Calculated properties

Q: What does r²SCAN give for Sc2IrPt (P4/mmm)?
A: The field gradient Vzz (Sc) is -1.24 ×10²¹ V/m², the field gradient's asymmetry (Sc) is 0.24, the quadrupole coupling size (Sc) is 6.61 MHz and the highest NQR line (Sc) is 1.41 MHz.